Task: estimate the DFT-LDA result for the (100) surface of tetragonal ZrOS (P4/nmm) (9.0 Å film) (remark: doubtful: it includes the strain energy of another functional's geometry).
Answer: γ_surf 1.50 J m⁻²

Q: What does PBE+D3(BJ) give for the (11-20) facet of CaGeSi (No. 160) (thickness t = 7.8 Å) (remark: doubtful: it includes the strain energy of another functional's geometry)?
A: The γ_surf is 1.13 J m⁻².

Q: What does TPSS give for the (010) facet of GeSnO4 (No. 65) (thickness t = 10.0 Å) (remark: doubtful: it includes the strain energy of another functional's geometry)?
A: The γ_surf is 1.12 J m⁻².

Q: What does RPBE give for the (001) surface of Ti3CN2 (I4/mmm) (6.4 Å film) (remark: doubtful: it includes the strain energy of another functional's geometry)?
A: The γ_surf is 0.81 J m⁻².

Task: estimate the PET-OMat-S (machine-learned potential) result for the (010) facet of CsRbLu2Se4 (No. 12) (thickness t = 4.2 Å).
Answer: γ_surf 0.26 J m⁻²

Task: estimate the WC result for the (010) facet of FeNiB2 (No. 11) (thickness t = 9.0 Å) (remark: doubtful: it includes the strain energy of another functional's geometry).
Answer: γ_surf 3.24 J m⁻²

Task: estimate the GGA-PBE result for the (010) facet of MnFeCo2 (No. 44) (thickness t = 4.0 Å) (remark: doubtful: it includes the strain energy of another functional's geometry).
Answer: γ_surf 2.45 J m⁻²

Task: estimate the MACE-MPA-0+D3(BJ) (machine-learned potential) result for the (110) facet of thortveitite-type cadmium pyroarsenate (thickness t = 5.5 Å).
Answer: γ_surf 0.65 J m⁻²